DFT results

According to HSE06, monoclinic Y₂Zr₂Se₇ (No. 12) has a density of 4.256 g/cm³, a mean distance to the nearest neighbour of 2.602 Å, a lattice constant a of 8.353 Å, a lattice constant b of 12.24 Å, a lattice constant c of 7.019 Å and a β of the conventional cell of 97.04 °. According to PBEsol+D3(BJ), trigonal GaAl₂P₃ (No. 156) has a calculated smallest direct gap of 2.160 eV. According to LDA, hexagonal Mn₃Al (No. 194) (on the lattice of Mn3Ga) has a calculated band gap of 0.0 eV. According to r²SCAN+D3(BJ), monoclinic PtNb₂Se₆ (No. 12) (+1.6% biaxial strain in the (010) plane) has a lattice constant a of 12.74 Å, a lattice constant b of 3.368 Å, a lattice constant c of 10.59 Å, a density of 6.981 g/cm³, a mean distance to the nearest neighbour of 2.531 Å and a shortest distance from Se to its first shell of neighbours of 2.458 Å.